SiO2(101) (α-cristobalite, 4.9 single silanols/nm²), reaction O-SiH3* + MeNH2 → O-SiH2(NHMe)* + H2 (co-reactant's ligand exchange; following O-H* + SiH3(NiPr2) → O-SiH3* + HNiPr2; the grafted Si is bonded to one O of the surface), in-plane supercell area of 1.63 nm²
functional: transition-state theory on r²SCAN+rVV10
remark: this method missed its lab check on barriers; a higher saddle may lie on the way
lg(k/s⁻¹) for passage over the barrier from the adsorbed state at 400 °C: 1.4

otherwise clean AlN(10-10), reaction H* + H* → H2(g) (recombinative desorption) at two top atoms that face each other across a trough (Al-H and N-H), 1.23 nm² cell
functional: transition-state theory on ωB97M-V//r²SCAN+rVV10
remark: r2SCAN+rVV10 missed its lab check on barriers; the products lie above the transition state
log10[k(1100 °C)/s⁻¹]: 8.5
log10[k(1350 °C)/s⁻¹]: 9.2
log10[k(1600 °C)/s⁻¹]: 9.7